First-principles data

Q: What does rev-vdW-DF2//r2SCAN+rVV10 give for the reaction GeH4(g) → GeH3* + H* (dissociative adsorption) at the two atoms of one dimer (bare Si and bare Si) on bare Si(001)-(2×1) surface, biaxial strain −1.5% (2.29 nm² cell) (remark: r2SCAN+rVV10 missed its lab check on barriers)?
A: The activation energy with respect to the adsorbed reactant is 0.38 eV, the TS energy vs. separated reactants is -0.02 eV and the reverse barrier is 2.13 eV.

Q: What does r2SCAN+rVV10 give for the reaction WCl5 → WCl4* + Cl* (dissociative adsorption) on clean Cu(111) (0.88 nm² cell) (remark: this method missed its lab check on barriers)?
A: The activation energy with respect to the adsorbed reactant is 0.22 eV, the TS energy vs. separated reactants is -2.59 eV and the reverse barrier is 0.26 eV.

Q: What does RPBE//r2SCAN+rVV10 give for the etch step *HfF4 + HF(g) → *HfF4-F + H (on 1 O) (HF splitting its H-F bond) on a-HfO2 with 6.7 F/nm² (at a site where one Hf atom starts bonded to O at 1.96, O at 2.03, O at 2.03, F at 2.16, F at 2.18, F at 2.25, F at 2.43 Å, 1.19 nm² cell) (remark: not checked against measurements; a barrierless path may exist; a higher saddle may lie on the way; one patch of a glass that a learned potential made; one site of one small amorphous model; the saddle covers only a later part of the step; the surface is metastable, as it has a lower form)?
A: The reaction barrier with respect to the adsorbed reactant is 0.48 eV and the E_TS relative to the separated reactants is -0.16 eV.

Q: What does r2SCAN+rVV10 give for the reaction MoO2Cl2 → MoO2Cl2* (between the inhibitors) at a full inhibitor layer of pivalic acid (bound by tBuCOOH → C5H9O2* + ½ H2; 3.9 per nm²), less one molecule per cell, on bare TiN(100) surface (1.78 nm² cell) (remark: not checked against measurements; the adsorbed precursor is ionized, so this holds only at about one per cell; the top may be a constrained point on the way into the layer)?
A: The energy barrier with respect to the adsorbed state is 0.21 eV.

Task: estimate the PBE0-D3(BJ) on r2SCAN+rVV10 geometries result for the reaction Si-O + NH3 → Si-NH2 + H-O of one molecule with one Si-O bond in SiO2 in the amorphous state (at the bond with the lowest transition state found) (remark: barely checked against measurements; a learned potential made the glass; probably about 0.2 eV too low, to judge by coupled cluster on molecules).
Answer: E_a (from the molecule's lowest state next to the bond) 0.54 eV

Task: estimate the rev-vdW-DF2//r2SCAN+rVV10 result for the reaction Ru(dmbd)(CO)3 → Ru(dmbd)(CO)2* + CO (Ru(dmbd)(CO)3 = tricarbonyl(2,3-dimethylbutadiene)ruthenium) on AlN(0001) with 3/4 ML NH2 and 1/4 ML NH3 on the top-layer Al atoms (1.00 nm² cell) (remark: r2SCAN+rVV10 missed its lab check on barriers; a lower path may exist; the polar slab has an unscreened field; the saddle may be that of another motion).
Answer: energy barrier with respect to the adsorbed state 1.85 eV and apparent activation energy relative to the separated reactants 1.29 eV

Task: estimate the r2SCAN+rVV10 result for the ligand transfer F* + AlCl(CH3)2 → CH3* + AlFCl(CH3), which hands CH3 to a top Al atom (originally bonded to 5 F) on amorphous AlF3 (1.39 nm² cell) (remark: this method missed its lab check on barriers; a higher saddle may lie on the way; one site of one small amorphous model; the barrier may be largely the molecule's release from another site).
Answer: reaction barrier with respect to the adsorbed reactant 1.35 eV, E_TS relative to the separated reactants -0.78 eV, energy barrier of the back reaction from the adsorbed products 1.13 eV and E_a,overall (largest rise from any state to a later one, incl. desorption) 2.06 eV

Task: estimate the HSE06-D3(BJ)//r2SCAN+rVV10 result for the reaction H* + H* → H2(g) (recombinative desorption) at two neighbouring top atoms (Ge-H and Ge-H) on H-covered Ge(111) (1.25 nm² cell) (remark: r2SCAN+rVV10 missed its lab check on barriers).
Answer: forward reaction barrier, E_a,fwd 1.86 eV and reverse barrier height with respect to the products in their adsorbed state 0.19 eV

Task: estimate the rev-vdW-DF2//r2SCAN+rVV10 result for the reaction PH3(g) → PH2* + H* (dissociative adsorption; PH2 goes to the Ga atom and H to the As atom) at a threefold atom at the trench's edge and the dimer atom that it bears (bare Ga and bare As) on clean GaAs(001)-β2(2×4) (2.55 nm² cell) (remark: r2SCAN+rVV10 missed its lab check on barriers).
Answer: activation energy with respect to the adsorbed reactant 1.18 eV, TS energy vs. separated reactants 0.52 eV and reverse barrier 1.08 eV

Q: What does rev-vdW-DF2//r2SCAN+rVV10 give for the reaction BH3(g) → BH2* + H* (dissociative adsorption) at the two atoms of one dimer (bare Si and bare Si) on clean 2×1-reconstructed Si(001) surface with one Ga atom at the nearest like surface site to which the reaction site is not bonded (2.36 nm² cell) (remark: r2SCAN+rVV10 missed its lab check on barriers)?
A: The activation energy with respect to the adsorbed reactant is 0.07 eV, the TS energy vs. separated reactants is -1.88 eV and the reverse barrier is 0.05 eV.

Task: estimate the RPBE//r2SCAN+rVV10 result for the etch step CH2F2(g) → CH2F (on 1 N) + F (on 1 Si) (CH2F2 breaking its C-F bond) on β-Si3N4(0001) (clean surface) (1.50 nm² cell) (remark: not checked against measurements; the surface is metastable, as it has a lower form).
Answer: reaction barrier measured from the adsorbed initial state 0.27 eV, E_TS (relative to separated reactants) 0.00 eV and reverse barrier 2.45 eV

Q: What does rev-vdW-DF2//r2SCAN+rVV10 give for the reaction O-AlEt2* + H2O → O-AlEt(OH)* + C2H6 (co-reactant's ligand exchange; following O-H* + AlEt3 → O-AlEt2* + C2H6; the grafted Al is bonded to one O and one OH of the surface) on (0001)-oriented α-Al2O3 with a hydroxylated surface, 15.3 bridge-bonded OH per nm² (1.37 nm² cell) (remark: r2SCAN+rVV10 missed its lab check on barriers)?
A: The activation energy with respect to the adsorbed reactant is 0.72 eV, the TS energy vs. separated reactants is 0.07 eV and the reverse barrier height with respect to the products in their adsorbed state is 2.05 eV.

Task: estimate the ωB97M-V//r2SCAN+rVV10 result for the reaction PH3(g) + H* → PH2* + H2(g) (exchange with a surface group; the two bonds swap partners) at a surface Ge atom next to Ge on Si(001) surface with a 2×1 surface unit cell and H termination (2.36 nm² cell) (remark: not checked against measurements).
Answer: activation energy with respect to the adsorbed reactant 2.60 eV, TS energy vs. separated reactants 2.32 eV, reverse barrier height with respect to the products in their adsorbed state 2.61 eV and E_a,overall incl. desorption (largest energy increase from any state to a later one) 2.60 eV

Task: estimate the RPBE//r2SCAN+rVV10 result for the reaction AsH3(g) → AsH2* + H* (dissociative adsorption; AsH2 goes to the Ge atom and H to the Sn atom) at the two atoms of one dimer (bare Ge and bare Sn) on bare germanium (001) wafer surface, 2×1 reconstructed (2.56 nm² cell) (remark: r2SCAN+rVV10 missed its lab check on barriers).
Answer: activation energy with respect to the adsorbed reactant 0.89 eV, TS energy vs. separated reactants 0.68 eV and reverse barrier 1.31 eV

Task: estimate the rev-vdW-DF2//r2SCAN+rVV10 result for the reaction pyrrole → NC4H4* + H* (by N-H scission) on clean W(110) (1.13 nm² cell) (remark: r2SCAN+rVV10 missed its lab check on barriers).
Answer: energy barrier with respect to the adsorbed state 1.03 eV and apparent activation energy relative to the separated reactants -1.34 eV

Task: estimate the HSE06-D3(BJ)//r2SCAN+rVV10 result for the reaction O-H* + HfCl4 → O-HfCl3* + HCl (first ligand exchange) on hydroxyl-covered (0001) face of hexagonal La2O3 with an areal density of 10.0 OH nm⁻² (1.20 nm² cell) (remark: r2SCAN+rVV10 missed its lab check on barriers; a higher saddle may lie on the way; a lower path may exist; other bonds change too; the saddle may be that of another motion).
Answer: activation energy with respect to the adsorbed reactant 2.04 eV, TS energy vs. separated reactants -2.23 eV and ΔE‡_rev (referenced to an intermediate) 2.03 eV